{"formula": "MoC", "sg": "P-6m2", "case": "dissolved Mn, rich limits set by the pure elements or spontaneous vacancies, ignoring other compounds", "xc": "PBEsol on r²SCAN geometries", "remark": "the same calculation in r2SCAN missed its lab check", "equilibrium E_a for Mo-vacancy-assisted diffusion from the ground-state site, Mo-rich [eV]": 9.48, "activation energy for C-vacancy-mediated diffusion at equilibrium under Mo-rich conditions, referenced to the most stable site [eV]": 6.85, "activation energy for Mo-vacancy-mediated diffusion at equilibrium under C-rich conditions, referenced to the most stable site [eV]": 9.03, "equilibrium E_a for C-vacancy-assisted diffusion from the ground-state site, C-rich [eV]": 8.20}
{"formula": "Mo3Si", "sg": "Pm-3n", "case": "dissolved K, rich limits set by the pure elements or spontaneous vacancies, ignoring other compounds", "xc": "optB86b-vdW on r²SCAN geometries", "remark": "the same calculation in r2SCAN missed its lab check", "equilibrium E_a for Mo-vacancy-assisted diffusion from the ground-state site, Mo-rich [eV]": 4.09, "activation energy for Mo-vacancy-mediated diffusion at equilibrium under Si-rich conditions, referenced to the most stable site [eV]": 3.68}